Calculated properties

Formula & Symmetry & Functional & Linear thermal expansion coefficient along the a axis at 300 K (r2SCAN) [10⁻⁶/K] & r2SCAN lattice thermal expansion coefficient (1/b)(db/dT) at 300 K [10⁻⁶/K] & Coefficient of linear thermal expansion parallel to c at 300 K from DFT with the r2SCAN functional [10⁻⁶/K] \\
\hline
AlB2 & #191 & r2SCAN, quasi-harmonic to first order & 6.2 & 6.2 & 18.6 \\